Calculated properties

Formula  Space group  Case  Functional  Remark  Result
Hf0.5Zr0.5O2:(La,W) in the polar Pca2₁ phase, on 6.25% and 3.12% of cation sites respectively  -  zero external stress, single Zr15Hf14La2WO64 SQS cell, concerted ferroelectric switching by O migration across the cation layers via Pbcm  DFT-LDA  the same calculation in r2SCAN+rVV10 missed its lab check; real films switch at far lower fields  intrinsic coercive field from the maximum slope of the switching path, forward 16.7 MV/cm; intrinsic coercive field for backward switching, from the steepest slope of the energy path 16.3 MV/cm
hydroxylated wurtzite ZnO(10-10) (OH_t 3.0 nm⁻², OH_br 3.0 nm⁻², H2O 3.0 nm⁻²)  -  C atom (in C2H6Ga; bonded to 3 H and Ga; one of 2 alike) of the adsorbed product of the step O-H* + GaMe3 → O-GaMe2* + CH4, coverage 0.75 × 10¹⁴ cm⁻²  PBEsol ΔSCF on r2SCAN+rVV10 geometries  its lab check passed, but had no case like this; the product may have lower forms  BE(C 1s) relative to E_vac of the surface prior to adsorption (single-line experimental calibration) 288.49 eV
6-layer MoS2 stacked AbA BcB AbA BcB CaC AbA from bottom to top  -  stacking listed bottom to top, anions in uppercase  r2SCAN+rVV10  -  lattice constant a (taken from the isolated layer and kept fixed) 3.171 Å; electrostatic potential of the top vacuum region relative to the bottom one -167.1 mV; out-of-plane dipole moment per unit area P_2D (positive upward) -1.48 pC/m
product complex of the gas-phase protolysis Mo(N(CH3)2)4 + HI → Mo(N(CH3)2)3I + HN(CH3)2  -  singlet state  PBE0-D3(BJ)//ωB97X-D3(BJ)  not checked against measurements  ΔH_298 with respect to the isolated reactants -119.2 kJ/mol
hexagonal Ti  P63/mmc  Ru on a lattice site  optB86b-vdW on r2SCAN geometries  not checked against measurements  solution energy of Ru relative to bulk Ru -0.43 eV
interstitial hydrogen near the HfSiO4/Si(001) heterointerface  -  0.1 Å into the Si from interface 2, the lower (001) face of Si against HfSiO4, bonded to 1 O at charge +1, bonded to 1 Si at charge -1  HSE06 hybrid DFT  one site in one model; its rebonding leaves an atom further out short of a bond; this method missed its lab check  Fermi contact coupling of 29Si at the atom carrying the most spin, charge state 0 -222.7 MHz
initially bare amorphous HfO2, then modified (added HCl: 7.5 per nm²)  -  recoil ejection of H2O from the surface, kick along the outward normal to the group H2O as a whole, which has no covalent bonds to the surface and whose O lies 0.14 Å below the highest atom, 1.19 nm² cell at 0 K, one trajectory after a recoil of 0.671 eV  r2SCAN molecular dynamics  may be off, as the trajectory didn't conserve energy well; a learned potential made the glass  kinetic energy of H2O along the surface normal at t = 20.8 fs 0.52 eV; kinetic energy of H2O along the surface normal at t = 43.3 fs 0.35 eV; kinetic energy of H2O along the surface normal at t = 71.8 fs 0.24 eV; kinetic energy of H2O along the surface normal at t = 104.8 fs 0.18 eV
anatase TiO2(001) hydroxylated to 4.7 terminal OH groups/nm²  -  S atom (in CH3O3S; bonded to 3 O and C) of reacted MeSO3H (split into CH3O3S (on Ti) and H (on O)), coverage 0.78 × 10¹⁴ cm⁻²  HSE06 ΔSCF on r2SCAN+rVV10 geometries  not checked against measurements; the real surface's full reconstruction is left out; other products may be lower  S 2p3/2 core-level shift (CLS) referenced to S with 3 O and one C as bonded neighbors in the free methanesulfonic acid molecule -0.61 eV
Sn–O bond scission in Sn(OH)3-OSn(OH)3, a molecular model of SnO2, via acidic hydrolysis with H3O⁺ in water  -  1 M etchant, +4 explicit H2O, hydrolytic cleavage  r2SCAN-D4/SMD//B3LYP-D4  this method missed its lab check; the metal has fewer neighbors than in many solids, so may react far more easily than its film; the metal may hold too few waters; ωB97M-V's barriers on metals are below measured ones; forms with a further bridge, which can be much lower, were left out  Gibbs free energy barrier at 25 °C (largest rise from the reactants or any preceding minimum) 40.4 kJ/mol; log₁₀(k_TST/s⁻¹) per bond (25 °C, [etchant] = 1 M) 5.7
adsorbed SiH3Cl → adsorbed SiH2Cl + adsorbed H on Ni/Si-terminated NiSi(111) bearing 1.9 acac ligands per nm²  -  1.54 nm² cell, acac: acetylacetonate  rev-vdW-DF2  this method missed its lab check on clean surfaces' barriers; getting through the layer probably has a higher barrier; the clean surface's cell may differ in width; the clean surface's value is doubtful; it binds differently on the clean surface  transition-state energy relative to that on the clean surface, both referenced to the gas phase -0.20 eV
bare AlN (10-10) surface  -  reaction AsH3(g) → AsH2* + H* (dissociative adsorption; AsH2 goes to the Al atom and H to the N atom) at two bonded surface atoms (bare Al and bare N), 1.23 nm² supercell  transition-state theory on HSE06-D3(BJ)//r2SCAN+rVV10  r2SCAN+rVV10 missed its lab check on barriers  base-10 log of the elementary-step rate constant, in s⁻¹, from the adsorbed initial state at 1100 °C 11.0; base-10 log of the elementary-step rate constant, in s⁻¹, from the adsorbed initial state at 1350 °C 11.4; base-10 log of the elementary-step rate constant, in s⁻¹, from the adsorbed initial state at 1600 °C 11.8
Ti atom dissolved interstitially in amorphous HfAl2O5  -  charge state q = 0, lowest-energy site per supercell, averaged over supercells  PBEsol on r2SCAN geometries  not checked against measurements; a learned potential made the glass; the glass settled further in some cells  solution energy referenced to bulk Ti 1.20 eV; solution energy relative to a free titanium atom -4.62 eV